uncovered (111) face of rhodium, surface Rh atom (bonded to 9 Rh, and to Cl of the adsorbate; level with the adsorbate-free surface's top heavy atom; one of 4 alike) beside reacted SiMe2Cl2 (split into C2H6ClSi (on Rh) and Cl (on Rh)), surface coverage 1.01 nm⁻² | RPBE ΔSCF on r²SCAN+rVV10 geometries (remark: its lab check passed, but had no case like this; other products may be lower) | Rh 3d5/2 BE (vs. E_F, one-point calibration to experiment) 306.88 eV | Rh 3d5/2 core-level shift with respect to the substrate line -0.34 eV